Calculated properties

Crystal & System & Functional & Remark & Result \\
\hline
extra W atom in hydrogenated amorphous silicon carbide (SiC:H) with 42% H & charge +1, Fermi level at mid-gap, mean over cells' lowest sites & HSE06 on r2SCAN geometries & not checked against measurements; the glass is a bond-switching model; an electronic state is unsure & solution energy (against a free W atom) -3.48 eV \\
ZB GaAs & O$_{\mathrm{As}}$-Ga$_{\mathrm{As}}$ associate, charge -1, Cs symmetry, local vibrational mode: the highest of 2 found about its light atoms & PBEsol at r2SCAN's lattice & - & harmonic wavenumber (64-site cell, one k-point) 381 cm-1 \\
the aqueous cleavage of the Hf-O bond of Hf(OH)3-OHf(OH)3 (a cluster model of HfO2) by acid hydrolysis with H3O⁺ & 4 further explicit waters, etchant at 1 mol/L, hydrolysis & LC-ωPBE-D3(BJ)/SMD//B3LYP-D4 & this method missed its lab check; the change with temperature is unreliable; the metal has fewer neighbors than in many solids, so may react far more easily than its film; the metal may hold too few waters; ωB97M-V's barriers on metals are below measured ones; forms with a further bridge, which can be much lower, were left out & log10 of the Eyring rate per bond in s⁻¹ (80 °C, 1 mol/L of etchant) 4.0; log10 of the Eyring rate per bond in s⁻¹ (160 °C, 1 mol/L of etchant) 5.5 \\
graphene-supported single Bi adatom & - & r2SCAN+rVV10 & this method missed its lab check on metal adatoms & adsorption energy from the free atom (negative if bound) -0.181 eV \\